DFT results

[rev-vdW-DF2//r2SCAN+rVV10] α-AlF3(01-12) at its fivefold site, reaction Al(acac)* + F* + Hacac(g) → Al(acac)2* + HF(g) at a top Al atom (originally bonded to 5 F), 1.92 nm² cell (remark: not checked against measurements; a state may be metastable): energy of reaction for ligand uptake = 0.47 eV